At the r2SCAN+rVV10 level, RuCa₂O₃Cl (#63) shows a ΔHf of -2.31 eV atom⁻¹. According to r2SCAN+rVV10, Al₃AsO₆ (#147) has a ΔHf of -2.84 eV atom⁻¹. At the r²SCAN level, RhLi₂F₇ (#15) shows a ΔHf of -2.22 eV atom⁻¹. According to r2SCAN+rVV10, YRbS₂ (#166) has a ΔHf of -2.18 eV atom⁻¹.